Simulation summary

Crystal	Symmetry	Theory	Remark	Result
Ni2PdPt3Sb6	R-3	LDA (VWN)	-	density of states within about 0.4 eV of the Fermi level 0.533 states/eV per atom
Hg2SnGeAs4	I-42m	MS1	-	density of states within about 0.4 eV of the Fermi level 0.171 states/eV per atom
Ta2Pd3RhAl2	I4mm, no. 107	PBEsol	-	density of states within about 0.4 eV of the Fermi level 0.527 states/eV per atom; shear modulus (Hill average) 87.57 GPa; Young's modulus (Hill average) 230.8 GPa; highest zone-centre vibration of the computed cell 346.2 cm⁻¹; energy of mixing from TaRh2Al and TaPd2Al in the P4/mmm structure -5.367 meV/atom; Poisson's ratio (Hill average) 0.318
CaAu3Al2	P6/mmm, no. 191	HSE06	doubtful	density of states within about 0.4 eV of the Fermi level 0.342 states/eV per atom